With DFT (PBEsol), we obtain for Ag3 Ge1 Sn1 Zn3 in #6 a mean distance from the Ag site to its 12 nearest neighbours of 2.906 Å.